DFT results

compound	space group	method	c13 [GPa]	c33 [GPa]	c44 [GPa]	Poisson's ratio (Voigt–Reuss–Hill average)	longitudinal wave speed c_L in a polycrystal [km s⁻¹]	polycrystalline shear wave velocity [km s⁻¹]
Ba2GaO3Br	P4/nmm	DFT-PBEsol	24.35	30.86	26.32	0.219	3.647	2.188
LiBrF4	I-4	DFT-PBEsol	6.60	7.97	3.11	0.280	2.235	1.235
CaCdSi2N4	I-4	DFT-PBEsol	141.0	152.3	123.5	0.301	7.467	3.981
ordered ScGe0.5Sn0.5O3	R3	DFT-PBEsol	111.9	174.8	62.39	0.352	6.624	3.169